{"formula": "In3TaO4", "sg": "Imm2", "xc": "HSE06 hybrid DFT", "remark": "doubtful: it relaxed to a cell whose proportions differ from the given one's by over 8%", "volume [Å³/atom]": 20.3}
{"formula": "FeAlGe", "sg": "P4/nmm", "xc": "r2SCAN meta-GGA", "volume [Å³/atom]": 14.1}
{"formula": "SrLa₂SnO₆", "sg": "R3", "xc": "DFT (PBEsol)", "volume [Å³/atom]": 15.6}
{"formula": "KLaSSe", "sg": "R3m", "xc": "PET-MAD-S 1.6 (machine-learned potential)", "volume [Å³/atom]": 30.5}
{"formula": "Ta₅Rh₄Pt", "sg": "P4/mmm", "xc": "DFT (PBEsol)", "volume [Å³/atom]": 15.5}
{"formula": "Na5AuBr2Cl2", "sg": "C2/m", "xc": "PET-MAD-S 1.6 (machine-learned potential)", "volume [Å³/atom]": 24.5}
{"formula": "HfZrGe", "sg": "P-62m", "xc": "r2SCAN meta-GGA", "volume [Å³/atom]": 19.9}
{"formula": "Al₃In₂GaSe₆", "sg": "Cm", "xc": "rev-vdW-DF2", "volume [Å³/atom]": 26.5}
{"formula": "Mn₃Re₃Cd₂Ge₄", "sg": "Cmmm", "xc": "HSE06 hybrid DFT", "volume [Å³/atom]": 18.0}
{"formula": "SrCa3Pd4Ag4", "sg": "Pmm2", "xc": "DFT (PBEsol)", "volume [Å³/atom]": 19.9}
{"formula": "Mg2Y2Ag3Au", "sg": "I4mm", "xc": "r2SCAN meta-GGA", "volume [Å³/atom]": 20.9}
{"formula": "TiV₃N", "sg": "P4/mmm", "xc": "DFT (PBEsol)", "volume [Å³/atom]": 12.3}